First-principles data

Task: estimate the HSE06 result for α-quartz SiO<sub>2</sub> [P3<sub>2</sub>21, #154] (+3% shear strain between [0001] and [11-20]).
Answer: mean NN distance 1.608 Å, shortest Si–X distance (X in the first shell) 1.604 Å and largest Si–ligand distance in the first coordination shell 1.616 Å